Within DFT (r2SCAN), an O atom (bonded to 1 In and 3 Zn; to 2 In and 2 Zn without the defect; 3.96 Å from the defect) at an O vacancy holding one H (charge +1; as H on metal; the missing O was bonded to 1 In, 1 Ga and 1 Zn; nearest metals Ga at 1.6 Å, Zn at 2.1 Å, In at 2.5 Å, Zn at 3.0 Å and In at 3.6 Å) in low-density amorphous structure of InGaZnO₄ at 5.24 grams per cubic centimetre (remark: such values missed their lab check; a learned potential made the glass) is found to have a C_Q(¹⁷O) of -3.14 MHz and an electric field gradient asymmetry parameter of 0.54.